Computed values

* hydroxylated m-HfO₂(001), OH_br density = 7.6 nm⁻² (br = bridging), reaction O-H* + Ta(NtBu)(NEt2)3 → O-Ta(NtBu)(NEt2)2* + HNEt2 (first ligand exchange), 1.06 nm² cell: r²SCAN+rVV10 (remark: crowded by its periodic images) zero-point correction to the activation barrier (from the adsorbed state) -0.05 eV, zero-point correction to the transition-state energy (relative to the separated reactants) -0.06 eV
* amorphous In-Ga oxide (In:Ga = 1:2), O atom (bonded to 1 In and 2 Ga; 3.16 Å from the defect) at an O vacancy (charge 0; the missing O was bonded to 2 In and 1 Ga; nearest metals Ga at 1.4 Å, In at 2.1 Å, In at 2.5 Å, Ga at 2.9 Å and Ga at 3.3 Å): LAK on r²SCAN geometries (remark: such values missed their lab check; a learned potential made the glass) quadrupole coupling C_Q of ¹⁷O 5.37 MHz
* alpha-GaN, Sn–H complex (Sn_{Ga}–Hᵢ), net spin 1 μB at charge +1 and 0 μB at charge 0, in a metastable form at charge +1: r2SCAN (remark: one charge is never the lowest (negative U); such energies were too low in their lab check) vertical emission energy if radiative (electron capture at charge +1) 0.78 eV, vertical photoionization energy (hole release from charge +1) 1.58 eV
* amorphous In-Ga-Zn oxide (In:Ga:Zn = 1:1:4), Zn atom (bonded to 4 O; 3.61 Å from the defect) at interstitial H (charge +1; as a hydroxyl; nearest metals Zn at 2.4 Å, Zn at 2.4 Å, Zn at 2.4 Å, Zn at 2.6 Å and In at 2.7 Å): r2SCAN (remark: not checked against measurements; a learned potential made the glass; includes a lasting rearrangement of the glass; without the cell's charged background, about 0.2 eV higher per unit of positive charge; with the core hole its sign may differ) initial-state Zn 1s binding-energy shift (relative to its element's mean in the defect-free film) -0.19 eV, initial-state Zn 1s binding-energy shift (relative to the same atom without the defect) -0.07 eV
* Ga₂O₃ with an amorphous structure, reaction Ga-O + H2S → Ga-SH + H-O of one molecule with one Ga-O bond, at one 1.91 Å bond picked for a low transition state, with the attacked Ga bonded to 5 O, and the leaving O to 3 Ga at angles of 120° and 121° to the bond: transition-state theory on r²SCAN+rVV10 (remark: not checked against measurements; a learned potential made the glass; other bonds change too; rough, as the saddle's unstable mode wasn't resolved; the attacked bond doesn't fully break; no tunnelling or back reaction) log10 of the prefactor in s⁻¹ (including the zero-point term, 25 °C) 12.6, log10 of the prefactor in s⁻¹ (including the zero-point term, 400 °C) 12.6, log10 of the prefactor in s⁻¹ (including the zero-point term, 900 °C) 12.6
* cubic C in Fd3̄m, No. 227, substitutional In impurity (InC), charge +1, spin 1, about C3v symmetry, nucleus: C with 4 C at 1.51 to 1.55 Å, 2.27 Å from the atom with the most spin, mean of 3 alike: HSE06 principal ¹³C hyperfine value (smallest in size) 7.44 MHz, principal ¹³C hyperfine value (middle in size) 7.58 MHz, principal ¹³C hyperfine value (largest in size) 14.5 MHz, core-polarization part of the isotropic ¹³C hyperfine coupling -2.27 MHz
* Ni substituting for Al at the Σ9 (221)[11̄0] symmetric tilt grain boundary in CsCl-type RuAl, substituting on the most compressed Al site, one solute atom per 0.80 nm²: r2SCAN (remark: not checked against measurements) segregation energy from a substitutional site in bulk RuAl (negative if bound) -0.20 eV
* α-quartz SiO₂, Ge–Sn complex (GeSi–SnSi), charge -1, spin 1/2, about C1 symmetry, nucleus: O with 1 Si at 1.59 Å and 1 Sn at 1.97 Å, 1.97 Å from the atom with the most spin: HSE06 (remark: a lower, rearranged state exists) isotropic ¹⁷O hyperfine coupling a -38.5 MHz, axial ¹⁷O hyperfine coupling b (A∥ = a + 2b) -5.71 MHz, quadrupole coupling eQVzz/h of ¹⁷O -4.64 MHz, field-gradient asymmetry η 0.50, net spin on the atom (in its Voronoi cell) 0.035 electrons, net s spin on the atom (in its PAW sphere) 0.004 electrons
* NH₂/NH-terminated β-Si₃N₄(0001) (6.0 and 6.0 nm⁻², respectively), reaction N-H* + Ge(NMe2)4 → N-Ge(NMe2)3* + HNMe2 (first ligand exchange), 1.50 nm² cell: r²SCAN+rVV10 highest occupied level of the slab (after the step, with any gaseous product gone, relative to vacuum) -4.47 eV, lowest unoccupied level of the slab (after the step, with any gaseous product gone, relative to vacuum) -0.66 eV, change in the cell's outward dipole (after the step, with any gaseous product gone, from the surface before the step) -0.19 e Å
* MgO in Fm-3m, Pd on Mg's site, net spin 1 μB at charge +1 and 2 μB at charge 0: HSE06 (remark: such barriers missed their lab check, and real ones can be far lower) classical capture barrier from the configuration-coordinate curves (electron capture at charge +1) 1.09 eV, Marcus capture barrier (electron capture at charge +1) 1.35 eV, Marcus capture barrier (hole capture at charge 0) 0.10 eV
* tetragonal ordered AlSb₀.₅As₀.₅ in P4̄m2, No. 115, Ti interstitial defect (Tiᵢ), an ordered alloy: DD-RSH-CAM distance from the Ti atom to its nearest neighbour, Al (charge +2) 2.78 Å, distance from the Ti atom to its nearest neighbour, Al (charge +1) 2.74 Å
* the reaction Ir(C2H4)2Cp(g) + 15/7 AlH(CH3)2(g) → IrAl(s) + 8/7 AlCp(g) + 2 C2H4(g) + 25/7 CH4(g): optB88-vdW//rev-vdW-DF2 (remark: this method missed its lab check, putting depositions too far uphill) electronic reaction energy -3.94 eV, reaction free energy with each gas at 1 bar (200 °C) -5.57 eV, reaction free energy with each gas at 1 bar (300 °C) -5.94 eV, reaction free energy with each gas at 1 bar (400 °C) -6.28 eV